Computed values

1. Cd2Mg6S5Te3 in P3m1, -0.5% biaxial strain in the (0001) plane: B3LYP calculated minimum direct band gap 1.714 eV
2. rhombohedral lanthanum orthochromite, +3% biaxial strain in the (10-10) plane: mBJ calculated minimum direct band gap 3.080 eV [experiment: unstrained LaCrO3 (Pnma): band gap 3.21 eV (powder)]
3. InAlPSb in P3m1: HSE06 hybrid DFT calculated minimum direct band gap 0.757 eV, hole conductivity effective mass (directional harmonic mean) 0.224 m0
4. KTlCdSnS4 in I222: sX-LDA calculated minimum direct band gap 3.044 eV